Crystal & Space group & System & Functional & Remark & Surface energy [J/m2] \\
\hline
AlCoTi & P6$_3$/mmc, No. 194 & (10$\bar{1}$0) slab, 3.6 Å film & vdW-DF2 & doubtful: it includes the strain energy of another functional's geometry & 1.98 \\